DFT results

formula  system  theory  remark  result
the reaction Ta(N(CH3)2)2(NH3)* → Ta(N(CH3)2)2(NH2)* + H* on N-terminated ε-TaN(10-11)  -  r2SCAN+rVV10//rev-vdW-DF2  this method puts whole depositions too far uphill  ΔE_rxn (species adsorbed separately) -1.23 eV
amorphous HfO₂ with 6.7 OH per 100 Å² of surface  reaction Ru(tmm)(CO)3 → Ru(tmm)(CO)2* + CO (Ru(tmm)(CO)3 = tricarbonyl(trimethylenemethane)ruthenium) at a full inhibitor layer of acetylacetone (enol) (bound by Hacac + OH* → C5H7O2* + H2O; 3.3 per nm²), less one molecule per cell,, 1.19 nm² cell  rev-vdW-DF2//r2SCAN+rVV10  not checked against measurements; one patch of a glass that a learned potential made  energy of the adsorbed products relative to the separated reactants 1.60 eV; overall reaction energy, separated reactants to separated products 1.46 eV
reaction MoCl₅* + SiH₃* → MoCl₄* + SiH₃Cl* on the Si-terminated tetragonal MoSi₂(112) surface  -  RPBE//rev-vdW-DF2  this method puts whole depositions too far uphill  ΔE_rxn (species adsorbed separately) 0.51 eV
otherwise H-saturated Si(001)(2×1)  reaction SiH3* + H* → SiH2* + H2(g) (elimination from an adsorbed fragment; the group's H leaves with the other site's H) at the two atoms of one dimer (Si-SiH3 and Si-H), 2.36 nm² cell  rev-vdW-DF2//r2SCAN+rVV10  not checked against measurements  best-site reaction energy, products separated 1.30 eV
bond-breaking step that turns adsorbed CHNH into adsorbed CNH plus hydrogen adatom on Si/Ti-terminated Ti₅Si₃(0001)  -  rev-vdW-DF2  not checked against measurements; the program warned about an electronic state  ΔE_rxn (species adsorbed separately) -0.60 eV
reaction Si(CH3)3(N(C(CH3)(NCH(CH3)2))(CH(CH3)2))* → iPr-amd* + Si(CH3)3* on Cu(111)  iPr-amd: N,N'-diisopropylacetamidinate  RPBE//rev-vdW-DF2  not checked against measurements  ΔE_rxn (species adsorbed separately) 0.53 eV
*CH₃CCH → *CH₃CC + *H over Ru(101̄1)  -  rev-vdW-DF2  not checked against measurements  ΔE_rxn (species adsorbed separately) -0.39 eV
*CH₃N(CH)CH₂ → *CH₃N(C)CH₂ + *H over Mo(110)  -  optB88-vdW//rev-vdW-DF2  not checked against measurements  ΔE_rxn (species adsorbed separately) -0.34 eV
otherwise H-saturated Si(001)(2×1)  reaction SnH3* → SnH* + H2(g) (elimination from an adsorbed fragment; the group's H leaves with one of its own H atoms) at the two atoms of one dimer (Ge-SnH3 and Ge-H), 2.36 nm² cell  RPBE//r2SCAN+rVV10  not checked against measurements; the surface rearranged as it relaxed  ΔE_rxn (separated products) 0.50 eV; reaction energy with products still adsorbed 0.52 eV; desorption energy of the volatile product -0.02 eV
elementary step Al(CH₃)₂Cl₂* + TiCl₃* → Ti(CH₃)Cl₃* + Al(CH₃)Cl₂* on the Al-terminated (110) surface of γ-TiAl  -  rev-vdW-DF2  this method puts whole depositions too far uphill  ΔE_rxn (species adsorbed separately) -0.64 eV
clean C54-TiSi₂(001)  reaction MoCp2H2 → MoH2(C5H5)* + C5H5* (MoCp2H2 = bis(cyclopentadienyl)dihydridomolybdenum), 1.57 nm² cell  optB88-vdW//r2SCAN+rVV10  not checked against measurements; other bonds change too; the slab has a lower form  energy of the adsorbed products relative to the separated reactants -3.62 eV
*CHCHCHCCHO → *CCHCHCCHO + *H over Ir(111)  -  r2SCAN+rVV10//rev-vdW-DF2  not checked against measurements  ΔE_rxn (species adsorbed separately) -0.08 eV
amorphous SiO2 with 4.1 OH per nm²  reaction [C2F3O2]* + HfCl4 → Cl* + [C2F3O2]HfCl3 at a full inhibitor layer of CF3COOH (bound by CF3COOH + OH* → C2O2F3* + H2O; 3.4 per nm²), 1.45 nm² cell  rev-vdW-DF2//r2SCAN+rVV10  not checked against measurements; one patch of a glass that a learned potential made; the slab has a lower form  energy of the adsorbed products relative to the separated reactants -0.22 eV; overall reaction energy, separated reactants to separated products 0.20 eV
Ni–CO bond cleavage in adsorbed Ni(CO), giving Ni* + CO*, on Ni(111)  -  optB88-vdW//rev-vdW-DF2  this method puts whole depositions too far uphill  ΔE_rxn (species adsorbed separately) -0.06 eV
surface step Ta(CH₃)₃Cl* + AlH(CH₃)₂Cl* → TaH(CH₃)₃Cl* + Al(CH₃)₂Cl* on the aluminum-terminated (110) face of Al₃Ta  -  optB88-vdW//rev-vdW-DF2  this method puts whole depositions too far uphill  ΔE_rxn (species adsorbed separately) -0.01 eV
amorphous MoO₃ with an OH density of 4.1 nm⁻², as a model of native Mo oxide  reaction [C2H3O2]* + Ru(tmm)(CO)3 → [C2H3O2]Ru(tmm)(CO)2* + CO (Ru(tmm)(CO)3 = tricarbonyl(trimethylenemethane)ruthenium) at a full inhibitor layer of acetic acid (bound by AcOH + OH* → C2H3O2* + H2O; 4.1 per nm²), less one molecule per cell,, 1.46 nm² cell  r2SCAN+rVV10  not checked against measurements; a structure isn't fully relaxed; one patch of a glass that a learned potential made; the reference layer relaxed to a lower form  energy of the adsorbed products relative to the separated reactants 0.74 eV; overall reaction energy, separated reactants to separated products 0.94 eV
elementary step AlH(CH₃)₂* + * → Al(CH₃)₂* + H* on θ-CuAl₂(001) with Al termination  -  rev-vdW-DF2  this method puts whole depositions too far uphill  ΔE_rxn (species adsorbed separately) 0.43 eV
the reaction (CH3)3CNH2* → CH3C(CH2)(CH3)NH2* + H* on W(110)  -  optB88-vdW//rev-vdW-DF2  not checked against measurements  ΔE_rxn (species adsorbed separately) -0.55 eV
a-Si₃N₄ with 4.3 NH₂/nm² and 4.3 NH/nm²  reaction CHO2* + H* → H2 + CO2* at a full inhibitor layer of HCOOH (bound by HCOOH + NH2* → CHO2* + NH3; 4.3 per nm²), 1.16 nm² cell  HSE06-D3(BJ)//r2SCAN+rVV10  r2SCAN+rVV10 missed its lab check on layers' densities and losses; its edge-sharing tetrahedra may be unusually reactive; one patch of a glass that a learned potential made; the gaseous product is hardly bound there; the slab has a lower form  energy change of reaction, with the products still adsorbed 3.29 eV
elementary step CCCCC* → CCCC* + C* on NiSi₂(111) with Si termination  -  RPBE//rev-vdW-DF2  not checked against measurements; the surface itself rearranges  ΔE_rxn (species adsorbed separately) 1.16 eV
reaction AlCpCl* → Al(Cp)* + Cl* on Al/Co-terminated CoAl(110)  -  r2SCAN+rVV10//rev-vdW-DF2  this method puts whole depositions too far uphill; the slab's lower magnetic state isn't used  ΔE_rxn (species adsorbed separately) 0.43 eV
clean InP(110)  reaction Sb (adatom) + P (top layer) → Sb (top layer) + P (adatom) (an adatom's exchange into the top layer), 1.47 nm² cell  r2SCAN+rVV10  not checked against measurements  reaction energy (ΔE_rxn) 0.73 eV
BN* dissociation to B* and N* on the Si-terminated NbSi₂(101̄2) surface  -  RPBE//rev-vdW-DF2  not checked against measurements; the surface itself rearranges  ΔE_rxn (species adsorbed separately) -0.04 eV
borosilicate glass with a 4:15 molar ratio of boron to silicon (model composition Si₃₀B₈O₇₂)  reaction B-O + HF → B-F + H-O of one molecule with one B-O bond, lowest found in a search over such bonds  r2SCAN on r2SCAN+rVV10 geometries  the same calculation in r2SCAN+rVV10 missed its lab check on reaction energies; the glass is a bond-switching model  ΔE_rxn (vs. free molecule + empty glass, negative = favourable) -0.91 eV